Computed values

Q: What does a mean-field microkinetic model on r2SCAN+rVV10//rev-vdW-DF2 (worse than guessing on published processes) give for thermal ALD of Mo on Mo(110) from Mo(CO)6, then CH3OH (doses: 10 Pa for 2 s then 100 Pa for 10 s, with 5 s purges) (remark: this model missed its lab check; the model has no sink for the precursor's carbon, so any that stays limits growth; saturation is unsure, as dense layers rebuild the surface; unlimited, CVD-like growth from an endless supply of gas, with solid C favoured)?
A: The net growth per cycle (GPC) of Mo at 200 °C is 3.8 atoms/nm² and the net growth per cycle (GPC) of Mo at 300 °C is 860 atoms/nm².

Task: estimate the a mean-field microkinetic model on RPBE//rev-vdW-DF2 (worse than guessing on published processes) result for thermal ALD of Mo3Si on Si-terminated Mo3Si(110) from MoH2Cp2, then Si2Cl6, then H2 (doses: 10 Pa for 2 s then 100 Pa for 10 s then 100 Pa for 10 s, with 5 s purges) (remark: this model missed its lab check; growth from the precursor alone may be false; the model has no sink for the precursor's carbon, so any that stays limits growth; no growth of Mo3Si; that may be false, as this functional puts deposition too far uphill).
Answer: net growth per cycle (GPC) of Mo at 100 °C 0.00 atoms/nm², net growth per cycle (GPC) of Si at 100 °C 0.00 atoms/nm², net growth per cycle (GPC) of Mo at 200 °C 0.00 atoms/nm² and net growth per cycle (GPC) of Si at 200 °C 0.00 atoms/nm²

Task: estimate the a mean-field microkinetic model on optB88-vdW//rev-vdW-DF2 (worse than guessing on published processes) result for thermal ALD of MoSi2 on Si-terminated tetragonal MoSi2(112) using Mo(CO)6 and then SiH3Cl (doses: 10 Pa for 2 s then 100 Pa for 10 s, with 5 s purges) (remark: this model missed its lab check; the model has no sink for the precursor's carbon, so any that stays limits growth; saturation is unsure, as dense layers rebuild the surface; no growth of MoSi2; that may be false, as this functional puts deposition too far uphill).
Answer: net growth per cycle (GPC) of Mo at 100 °C 0.00 atoms/nm², net growth per cycle (GPC) of Si at 100 °C 0.00 atoms/nm², net growth per cycle (GPC) of Mo at 300 °C 0.017 atoms/nm², net growth per cycle (GPC) of Si at 300 °C 0.035 atoms/nm², net growth per cycle (GPC) of Mo at 400 °C 0.025 atoms/nm² and net growth per cycle (GPC) of Si at 400 °C 0.051 atoms/nm²